Compound, Symmetry, System, experiment, Theory, Remark, Result
TaMoSe4, -, "two-dimensional crystal, uniaxial strain of +3% in the sheet plane, transverse to the shortest primitive vector", -, PBE, -, lowest zone-center optical phonon frequency (negative if imaginary) 87.72 cm-1
Zn4Sb2S, #123, -, -, PBEsol, -, mean atomic volume 22.1 Å3/atom
MoMnO4, #65, -, "MoMnO4 (C2/m): formation enthalpy -2.058 eV/atom (298 K, solution calorimetry)", rVV10, doubtful: it includes the strain energy of another functional's geometry, E_f -2.03 eV/atom
hexagonal Co2Ge, P63/mmc, -, -, LDA, -, average DOS within approximately ±0.2 eV of the Fermi level 1.077 states/eV per atom